First-principles data

1. B2PN [Cm]: DFT (PBE) formation energy -0.39 eV per atom
2. ScGaIn2O6 [R3]: DFT (PBEsol) formation energy -2.20 eV per atom
3. InGaSSe [P63mc], sheet, 1 layer: DFT-LDA formation energy -0.54 eV per atom
4. ordered Zn0.25Cd0.25Hg0.5S0.75Se0.25 [Pmm2]: DFT-LDA formation energy -0.49 eV per atom
5. ordered Hf0.5Zr0.5Br4 [P2]: DFT-LDA (remark: doubtful: it includes the strain energy of another functional's geometry) formation energy -1.72 eV per atom
6. ordered Mg0.5Zn0.125Hg0.375Se0.25Te0.75 [Cm]: PBEsol+D3(BJ) (remark: doubtful: it includes the strain energy of another functional's geometry) formation energy -0.43 eV per atom
7. Cd4STe2Se [Pmm2]: PET-OMat-S+D3(BJ) (machine-learned potential) formation energy -0.46 eV per atom
8. ordered Ga0.5Al0.5As [Pmc21]: DFT (PBEsol) formation energy -0.36 eV per atom
9. Ga5N2P2As [R3m]: DFT (PBE) formation energy -0.16 eV per atom
10. ordered Hf0.5Ti0.5Sn0.5Si0.5O4 [I-4m2]: SevenNet-0+D3(BJ) (machine-learned potential) formation energy -2.66 eV per atom
11. magnesia (MgO) [F-43m]: r2SCAN meta-GGA formation energy -2.89 eV per atom [measured: MgO (NaCl type, Fm-3m): formation enthalpy -601.7 kJ/mol (298 K)]
12. ordered Zn0.2Cd0.8S0.8Te0.2 [I-4m2]: DFT (PBEsol) formation energy -0.59 eV per atom
13. B19 MoIr [Pmma]: PET-OMat-S (machine-learned potential) formation energy -0.34 eV per atom
14. Hg2SO4 [P2/c]: r2SCAN meta-GGA (remark: doubtful: it includes the strain energy of another functional's geometry) formation energy -1.04 eV per atom [measured: formation enthalpy -741.99 kJ/mol (298 K)]
15. wurtzite GaP [P63mc]: DFT (PBEsol) formation energy -0.40 eV per atom [measured: GaP (zincblende, F-43m): formation enthalpy -102.5 kJ/mol (300 K)]
16. Mn3Cu2AuSn2 [Pm]: r2SCAN meta-GGA (remark: doubtful: it includes the strain energy of another functional's geometry) formation energy 0.01 eV per atom